First-principles data

Formula; Theory; Remark; Closest Cu contact distance at the base of the step [Å]; net Bader charge at the bottom of the step [e]; Absolute Hirshfeld spin magnetic moment at the base of the step [μB]
single Cu adatom at a close-packed step on Cu(100) with 50% Co in the edge row, at every other site; PBEsol; the added element's arrangement is assumed; 2.38; -0.02; 0.01